DFT results

[GGA-PBE] zinc blende mercury(II) selenide, (001) surface plane: VBM depth below vacuum = 5.3 eV [experiment: HgSe (F-43m): ionisation energy 5.8 eV (photoelectric threshold)]
[optB86b-vdW] CdI2-type germanium(II) iodide, (0001) surface plane: VBM depth below vacuum = 6.0 eV
[r2SCAN+rVV10] LaWN3 (Pna21), (010) surface: VBM depth below vacuum = 5.3 eV
[r2SCAN+rVV10] PbIF (P4/nmm), (001) surface: VBM depth below vacuum = 6.7 eV
[r2SCAN+rVV10] K2Zn3O4 (C2/c), (110) surface: VBM depth below vacuum = 3.1 eV
[r²SCAN] LiGaSi2N4 (I-42m), (110) surface plane: VBM depth below vacuum = 6.5 eV
[r²SCAN] BaLa2PdO5 (P4/mbm), (101) surface plane: VBM depth below vacuum = 3.8 eV
[r²SCAN] CoRhO3 (R-3), (01-12) surface plane, non-spin-polarized: VBM depth below vacuum = 5.3 eV